First-principles data

The (11-20) surface of Cd3BeS2Te2 in R3m, No. 160 (thickness t = 10.5 Å) was studied in HSE12, where its electron affinity equals 3.6 eV.
K incorporated on the Sr sublattice (11-fold site) in Bi2PtSr6 in P-62m, No. 189 (site fraction 1/18) was studied in DFT-PBEsol, where its substitution energy equals 0.6 eV.
Within r2SCAN+D3(BJ)-ATM, As substituting for S (site 1 of 3) in Ba2HfS4 in P21/m (1 in 16) is found to have a net spin moment of the cell of 1 μB and a largest spin moment on one atom of 0.438 μB.
Sn2SSe3 in Pmn21 was studied in PET-OMat-S+D3(BJ) (machine-learned potential), where its energy of formation equals -0.4 eV/atom.